Calculations on orthorhombic BeCaSrP2 (Cmc2_1) with PBEsol yield an average volume per atom of 21.2 Å³/atom.
Calculations on triclinic Rh2TaHf (P-1) with PBEsol yield an aggregate shear-wave velocity VS of 1.829 km s⁻¹ and a Debye temperature ΘD from the average sound velocity of 241.8 K.
With PBEsol, we obtain for tetragonal CdPtW (P4/nmm) (-3% biaxial strain in the (001) plane) a lowest optical phonon frequency at Γ (imaginary shown as negative) of 35.25 1/cm.
With r2SCAN, we obtain for Ni4InGe3 (Im-3m) (on the lattice of Ni4AlGe3) a magnetization M of 0.00 Bohr magnetons per atom.
With PET-OMat-S (machine-learned potential), we obtain for B4Al2PSb5 (P3m1) (remark: without LO-TO splitting) a highest optical phonon frequency at Γ of 640 1/cm.
With AM05, we obtain for Ba2Nb2O7 (C2/m) (at 12 GPa) an average volume per atom of 14.0 Å³/atom.
With MACE-MPA-0 (machine-learned potential), we obtain for tetragonal Pd3LaSi (P4mm) an arithmetic mean of the Voigt and Reuss shear moduli of 31.30 GPa, an E_Hill of 85.46 GPa, an elastic stiffness c11 of 144.2 GPa, an elastic stiffness c12 of 62.86 GPa, an elastic stiffness c13 of 99.06 GPa and an elastic stiffness c33 of 160.8 GPa.
Calculations on monoclinic Al3InP2Sb2 (Cm) with HSE06 yield an enthalpy of formation of -0.41 eV per atom.